First-principles data

ordered Ge₀.₅Si₀.₅As (No. 8) / DFT-r2SCAN / electronic dielectric constant: 5.33 / lowest optical phonon frequency at Γ: 12 cm^-1 / highest Γ-point phonon frequency including LO–TO splitting: 514 cm^-1 / maximum principal static relative permittivity: 7.2
YAgS₂ (No. 164) / r²SCAN+rVV10 / calculated smallest direct gap: 1.87 eV
Pt2TeSe (P42212) / DFT-HSE06 / calculated bandgap energy: 0.87 eV
Ta₃V₃C (No. 227) / DFT-r2SCAN / volume per atom: 14.2 A^3/atom
La₆YCd (No. 99) / DFT-r2SCAN / total magnetic moment per atom: 0.00 μB per atom
TaMoNiB₂ (No. 44), (112) surface, nonmagnetic calculation / DFT-r2SCAN / surface energy per unit area: 3.24 J m⁻²
WTc₃ (No. 194), (202̄1) surface / DFT-r2SCAN / vacuum work function: 4.78 eV
Sr₂VO₄ (No. 33) / r²SCAN+U / ΔEf: -2.99 eV per atom
Ta₂Nb₄PtAl (No. 47), (112) surface / DFT-r2SCAN / surface energy per unit area: 2.40 J m⁻²
La₄Re₆O₁₉ (No. 197) / DFT-r2SCAN / volume per atom: 12.8 A^3/atom
HfGe2N4 (P-3m1), (0001) surface / DFT-r2SCAN / surface energy per unit area: 0.08 J m⁻²
Mg₄PdPt (No. 97), spin-orbit: if heavy / the bands' velocities (r²SCAN, with PBEsol's spin-orbit correction) / Drude plasma frequency calculated with r2SCAN: 3.54 eV
Sc₃SiB₅ (No. 155), compare: mixture / RPBE / RPBE equilibrium volume: 11.33 A^3/atom / RPBE enthalpy of formation ΔHf at 0 K: -0.725 eV per atom
La2Mg (I4/mmm), (101) surface / DFT-r2SCAN / surface energy per unit area: 0.86 J m⁻²
KSnSb (No. 186), temperature: 600, bands: hse06, carriers: electrons, doping: 19 / AMSET without the carriers' screening of phonons (r²SCAN's bands fitted to HSE06's, with spin-orbit coupling) / electron mobility at 600 K (AMSET): 113 cm²/(V s) / AMSET-calculated n-type mobility at 600 K along the axis with the second-highest mobility: 138 cm²/(V s) / ratio of POP to total scattering rate for electrons in the pristine crystal at T = 600 K: 84 % / electron POP scattering rate at 600 K (undoped crystal): 52.9 per ps / μn from AMSET at 600 K and 10¹⁹ electrons/cm³: 92 cm²/(V s) / electrical conductivity at an electron concentration of 10¹⁹ cm⁻³ and 600 K (AMSET): 147 S/cm
ZnSiSbAs (No. 9) / DFT-HSE06 / total magnetic moment per atom: 0.00 μB per atom
Ta₄Pt₅Ga₄ (No. 215) / DFT-r2SCAN / total magnetic moment per atom: 0.00 μB per atom
NaSrCaGeN3 (C2/m), (11-1) surface / DFT-r2SCAN / ionization potential: 2.57 eV
GdB3O6 (C2/c) / HSE06, on the structure from r²SCAN / electronic dielectric constant: 3.08
Sr₂CaOs₉Pt₃Sb₃₆ (No. 147), (011̄1) surface / DFT-r2SCAN (remark: may be polar) / surface energy per unit area: 1.16 J m⁻²
ilmenite CoMnO₃ / Boltzmann equation in r²SCAN+U / wave-like tunneling fraction of the lattice thermal conductivity at room temperature from the Boltzmann transport equation with r2SCAN+U: 1.00 % / r2SCAN+U BTE mode-averaged phonon linewidth normalized by frequency at room temperature: 1.00 %
alpha-ZrNCl (No. 59) / DFT-r2SCAN / total magnetic moment per atom: 0.00 μB per atom
InGeSiAs (No. 31) / a fit to the RPA's screening (on r²SCAN's bands) / screening wavenumber: 1.18 Å⁻¹
RuWO4 (P21212) / Meep, on r²SCAN+U with the gap of HSE06 / extinction ratio of the wire-grid polariser at a wavelength of 365 nm: 32.5 dB / wire grid polarizer transmission (365 nm): 64 %